Calculated properties

1. thermal ALD of RuAl on Al-terminated RuAl(100) from Ru(Me-amd)2(CO)2, then Al(CH3)3, doses: 10 Pa for 2 s then 100 Pa for 10 s, with 5 s purges, Me-amd: N,N'-dimethylacetamidinate: a mean-field microkinetic model on optB88-vdW//rev-vdW-DF2 (worse than guessing on published processes) (remark: this model missed its lab check; depends on steps whose barriers are unknown; growth from the precursor alone may be false; the precursor already loosens a ligand as it lands; the model has no sink for the precursor's carbon, so any that stays limits growth; no growth of RuAl, with solid C favoured; that may be false, as this functional puts deposition too far uphill; not yet steady) net growth per cycle (GPC) of Al at 200 °C 0.011 atoms/nm², net growth per cycle (GPC) of Ru at 200 °C 0.00 atoms/nm²